| Crystal | Symmetry | Case | Theory | Density of states within about 0.4 eV of the Fermi level [states/eV per atom] | Spin polarisation near the Fermi level [%] | Largest spin moment on one atom [μB] |
|---|---|---|---|---|---|---|
| L10 CoPt | P4/mmm, tetragonal | Sb_{Co}, on 1 of 16 sublattice sites | WC | 1.153 | -60.75 | 1.944 |